First-principles data

- Rb2Li2PaSe4 (C2/m): r2SCAN+rVV10 centre of gravity of the occupied Se 4p states with respect to the top of the valence band -2.84 eV
- VMn2Se4 (C2/m, no. 12): r2SCAN meta-GGA distance between the nearest vanadium and selenium atoms 2.54 Å, distance between the nearest manganese and selenium atoms 2.56 Å